Calculated properties

We ran r²SCAN molecular dynamics on a knocked-on indium atom in GaInAs₂ (CuAu-ordered zinc blende, PKA bonded to 4 As, 144-atom supercell, 0 K, recoil along [0.59 -0.24 1], 47° from the nearest bond direction, impact parameter 1.1 Å to the As atom 4.7 Å ahead) and found that its maximum kinetic energy of any atom other than the PKA at a recoil energy of 6.91 eV is 2.2 eV, its maximum kinetic energy of any atom other than the PKA at a recoil energy of 8.29 eV is 1.8 eV, its maximum kinetic energy of any atom other than the PKA at a recoil energy of 9.95 eV is 1.4 eV, its maximum kinetic energy of any atom other than the PKA at a recoil energy of 11.9 eV is 1.4 eV, its maximum kinetic energy of any atom other than the PKA at a recoil energy of 13.1 eV is 1.6 eV and its maximum kinetic energy of any atom other than the PKA at a recoil energy of 14.3 eV is 2.1 eV. When a recoiling C atom in SiC [P63mc] (4H polytype, on one of the polytype's inequivalent sites, bonded to 4 Si, 192-atom cell at 0 K, kicked along [-1 0.52 0.48 0.73], 45° from pointing at a bonded neighbour, on a line that passes 0.9 Å from the Si atom 4.3 Å ahead) is calculated with r²SCAN molecular dynamics, the maximum kinetic energy of any atom other than the PKA at a recoil energy of 11.9 eV is 1.5 eV, the maximum kinetic energy of any atom other than the PKA at a recoil energy of 14.3 eV is 1.7 eV, the maximum kinetic energy of any atom other than the PKA at a recoil energy of 17.2 eV is 2.2 eV, the maximum kinetic energy of any atom other than the PKA at a recoil energy of 20.6 eV is 2.6 eV, the maximum kinetic energy of any atom other than the PKA at a recoil energy of 24.8 eV is 2.4 eV and the maximum kinetic energy of any atom other than the PKA at a recoil energy of 27.1 eV is 2.6 eV.